Simulation summary

Pm-3m YMg(110) on R3c LiNbO3(11-20) by r2SCAN+rVV10 -> shortest interatomic distance across the interface 2.02 Å, interfacial dipole shift -0.77 eV
hexagonal MoTe2 (0001) with an orthorhombic VB (010) overlayer by r2SCAN+rVV10 -> shortest interatomic distance across the interface 2.62 Å, interfacial dipole shift -0.38 eV